* gaseous AlCpH2, name: (cyclopentadienyl)dihydridoaluminium: B2GP-PLYP-D3(BJ)//ωB97X-D3(BJ) (remark: not checked against measurements) vertical ionization energy 8.53 eV, adiabatic ionization energy 8.27 eV